Simulation summary

Compound & System & Method & Remark & Binding energy (positive if bound) relative to a free H atom (charge +1 before and after) [eV] & Binding energy (positive if bound) relative to a free H atom (Fermi level at the CBM of amorphous HfO2) [eV] \\
\hline
O vacancy with added H near the amorphous HfO2/amorphous Al2O3 interface & 5.5 Å deep in a-HfO2, measured from interface 1 & HSE & one site in one model; includes a wider rearrangement of the stack; not checked against measurements & 3.64 & 2.24 \\